DFT results

An H atom (of a hydroxyl; nearest O at 0.970 and 2.14 Å; its O has Zn at 1.98 Å (which has 4 O), Ga at 2.04 Å (5 O)) at interstitial H (charge -1; as a hydroxyl; nearest metals Zn at 2.4 Å, Zn at 2.4 Å, Zn at 2.5 Å, Ga at 2.6 Å and Zn at 2.8 Å) in a-GaZnO (Ga:Zn = 1:5) was studied in r2SCAN (remark: such values missed their lab check, which had only other elements; a learned potential made the glass; metals trap two of the electrons, and in HSE06 such forms are almost never as stable as charge +1), where its electric quadrupole coupling constant C_Q of the ²H nucleus equals 0.282 MHz and its EFG asymmetry parameter η equals 0.04.
An H atom (of a hydroxyl; nearest O at 0.972 and 2.05 Å; its O has In at 2.19 Å (which has 5 O), In at 2.21 Å (6 O)) at interstitial H (charge +1; as a hydroxyl; nearest metals In at 2.4 Å, In at 2.6 Å, Ga at 2.8 Å, In at 2.8 Å and In at 3.0 Å) in a-InGaO (In:Ga = 3:1) was studied in HSE06 on r²SCAN geometries (remark: such values missed their lab check, which had only other elements; a learned potential made the glass; includes a lasting rearrangement of the glass), where its electric quadrupole coupling constant C_Q of the ²H nucleus equals 0.280 MHz and its EFG asymmetry parameter η equals 0.04.
An H atom (neighbours Ga at 1.80 Å (which has 4 O), Ga at 1.81 Å (4 O); nearest O at 2.51 and 2.54 Å; H at 2.26 Å) at an O vacancy holding two H (charge +2; as one H on metal and a hydroxyl; the missing O was bonded to 1 In and 2 Ga; nearest metals Ga at 1.8 Å, Ga at 1.9 Å, In at 2.3 Å, Ga at 3.1 Å and Ga at 3.3 Å) in a-InGaO (In:Ga = 1:5) was studied in LAK on r²SCAN geometries (remark: such values missed their lab check, which had only other elements; a learned potential made the glass), where its electric quadrupole coupling constant C_Q of the ²H nucleus equals 0.065 MHz and its EFG asymmetry parameter η equals 0.06.
Within LAK on r²SCAN geometries, an H atom (of a hydroxyl; nearest O at 1.005 and 1.61 Å; its O has In at 2.15 Å (which has 6 O), In at 2.16 Å (5 O)) at interstitial H (charge +1; as a hydroxyl; nearest metals Zn at 2.2 Å, In at 2.5 Å, In at 2.7 Å, Zn at 2.8 Å and Zn at 2.9 Å) in a-InZnO (In:Zn = 1:2) (remark: such values missed their lab check, which had only other elements; a learned potential made the glass) is found to have an electric quadrupole coupling constant C_Q of the ²H nucleus of 0.175 MHz and an EFG asymmetry parameter η of 0.15.
An H atom (neighbours Ga at 1.75 Å (which has 5 O), Ga at 1.79 Å (3 O); nearest O at 2.43 and 2.50 Å) at an O vacancy holding one H (charge -1; as H on metal; the missing O was bonded to 2 In and 1 Ga; nearest metals Ga at 1.5 Å, In at 2.0 Å, In at 2.6 Å, In at 3.2 Å and Ga at 3.2 Å) in a-InGaO (In:Ga = 2:1) was studied in LAK on r²SCAN geometries (remark: such values missed their lab check, which had only other elements; a learned potential made the glass; it may ionize in a larger cell; metals trap two of the electrons, and in HSE06 such forms are almost never as stable as charge +1), where its electric quadrupole coupling constant C_Q of the ²H nucleus equals 0.066 MHz and its EFG asymmetry parameter η equals 0.18.
An H atom (neighbours Ga at 1.66 Å (which has 5 O), Zn at 1.86 Å (5 O); nearest O at 2.46 and 2.52 Å) at an O vacancy holding two H (charge 0; as two H on metals; the missing O was bonded to 3 Ga and 1 Zn; nearest metals Ga at 1.7 Å, Ga at 2.0 Å, Ga at 2.4 Å, Zn at 2.7 Å and Ga at 3.5 Å) in amorphous 1:4:1 indium-gallium-zinc oxide was studied in HSE06 on r²SCAN geometries (remark: such values missed their lab check, which had only other elements; a learned potential made the glass), where its electric quadrupole coupling constant C_Q of the ²H nucleus equals 0.045 MHz and its EFG asymmetry parameter η equals 0.74.
Within LAK on r²SCAN geometries, an H atom (neighbours In at 1.86 Å (which has 3 O), In at 2.07 Å (5 O); nearest O at 2.54 and 2.64 Å) at an O vacancy with one H 2.5 Å away (charge -1; as H on metal; the missing O was bonded to 2 In and 1 Ga; the metals nearest to the vacant site are In at 1.4 Å, Ga at 1.6 Å, In at 2.2 Å, In at 3.2 Å and In at 3.5 Å) in amorphous 10:1:1 indium-gallium-zinc oxide (remark: such values missed their lab check, which had only other elements; a learned potential made the glass; metals trap two of the electrons, and in HSE06 such forms are almost never as stable as charge +1) is found to have an electric quadrupole coupling constant C_Q of the ²H nucleus of 0.038 MHz and an EFG asymmetry parameter η of 0.68.
Within r2SCAN, an H atom (neighbours Zn at 1.67 Å (which has 3 O), Zn at 1.67 Å (3 O); nearest O at 2.64 and 2.73 Å) at an O vacancy holding two H (charge 0; as two H on metals; the missing O was bonded to 2 In and 2 Zn; nearest metals In at 2.0 Å, Zn at 2.1 Å, Zn at 2.2 Å, In at 2.9 Å and Ga at 3.1 Å) in amorphous 1:1:4 indium-gallium-zinc oxide (remark: such values missed their lab check, which had only other elements; a learned potential made the glass) is found to have an electric quadrupole coupling constant C_Q of the ²H nucleus of 0.071 MHz and an EFG asymmetry parameter η of 0.30.
An H atom (neighbours Zn at 1.63 Å (which has 3 O), Zn at 1.72 Å (3 O); nearest O at 2.50 and 2.62 Å) at interstitial H (charge -1; as H on metal; nearest metals Zn at 1.6 Å, Zn at 1.7 Å, Zn at 2.8 Å, Zn at 2.8 Å and Ga at 2.9 Å) in amorphous 1:3:6 indium-gallium-zinc oxide was studied in r2SCAN (remark: such values missed their lab check, which had only other elements; a learned potential made the glass; usually not the lowest form at this charge; includes a lasting rearrangement of the glass), where its electric quadrupole coupling constant C_Q of the ²H nucleus equals 0.055 MHz and its EFG asymmetry parameter η equals 0.59.
Within HSE06 on r²SCAN geometries, an H atom (neighbours Ga at 1.54 Å (which has 3 O); nearest O at 2.68 and 2.73 Å; H at 2.07 Å) at an O vacancy holding two H (charge 0; as two H on metals; the missing O was bonded to 1 Ga and 3 Zn; nearest metals Zn at 2.0 Å, Ga at 2.2 Å, Zn at 2.3 Å, Zn at 2.3 Å and Ga at 3.3 Å) in a-GaZnO (Ga:Zn = 1:2) (remark: such values missed their lab check, which had only other elements; a learned potential made the glass) is found to have an electric quadrupole coupling constant C_Q of the ²H nucleus of 0.085 MHz and an EFG asymmetry parameter η of 0.04.
An H atom (neighbours In at 1.95 Å (which has 5 O), In at 1.98 Å (5 O); nearest O at 2.59 and 2.63 Å) at an O vacancy holding one H (charge +1; as H on metal; the missing O was bonded to 3 In and 1 Zn; nearest metals In at 2.0 Å, In at 2.1 Å, Zn at 2.5 Å, In at 2.6 Å and Zn at 3.2 Å) in amorphous In-Ga-Zn oxide (In:Ga:Zn = 2:1:3) was studied in LAK on r²SCAN geometries (remark: such values missed their lab check, which had only other elements; a learned potential made the glass), where its electric quadrupole coupling constant C_Q of the ²H nucleus equals 0.058 MHz and its EFG asymmetry parameter η equals 0.07.
An H atom (neighbours Ga at 1.60 Å (which has 3 O), In at 2.16 Å (4 O); nearest O at 2.75 and 2.78 Å) at an O vacancy holding one H (charge +1; as H on metal; the missing O was bonded to 1 In, 1 Ga and 1 Zn; nearest metals Ga at 1.7 Å, In at 2.3 Å, Zn at 2.4 Å, In at 3.3 Å and Zn at 3.3 Å) in amorphous 2:1:2 indium-gallium-zinc oxide was studied in r2SCAN (remark: such values missed their lab check, which had only other elements; a learned potential made the glass), where its electric quadrupole coupling constant C_Q of the ²H nucleus equals 0.074 MHz and its EFG asymmetry parameter η equals 0.12.
Within HSE06 on r²SCAN geometries, an H atom (neighbours Zn at 1.77 Å (which has 4 O), In at 1.85 Å (5 O); nearest O at 2.52 and 2.54 Å) at interstitial H (charge -1; as H on metal; nearest metals Zn at 1.8 Å, In at 1.8 Å, In at 2.7 Å, Zn at 3.3 Å and Zn at 3.3 Å) in amorphous In-Ga-Zn oxide (In:Ga:Zn = 3:2:1) (remark: such values missed their lab check, which had only other elements; a learned potential made the glass; usually not the lowest form at this charge) is found to have an electric quadrupole coupling constant C_Q of the ²H nucleus of 0.059 MHz and an EFG asymmetry parameter η of 0.35.
An H atom (of a hydroxyl; nearest O at 0.994 and 1.68 Å; its O has Ga at 1.97 Å (which has 4 O), In at 2.16 Å (5 O), Zn at 2.35 Å (5 O)) at interstitial H (charge +1; as a hydroxyl; nearest metals Ga at 2.3 Å, In at 2.5 Å, Ga at 2.8 Å, In at 2.9 Å and Zn at 3.0 Å) in amorphous 5:1:3 indium-gallium-zinc oxide was studied in HSE06 on r²SCAN geometries (remark: such values missed their lab check, which had only other elements; a learned potential made the glass; includes a lasting rearrangement of the glass), where its electric quadrupole coupling constant C_Q of the ²H nucleus equals 0.211 MHz and its EFG asymmetry parameter η equals 0.11.